DFT results

We ran DFT-PBE on Cs2MnSnTe4 in Fddd (+2.4% uniaxial strain along [010]) and found that its hole mass (harmonic mean over directions) is 0.363 m_e, its largest spin moment on one atom is 4.187 μB, its energy relative to the unstrained cell is 0.634 meV/atom and its uniaxial stress, positive in tension is 0.210 GPa.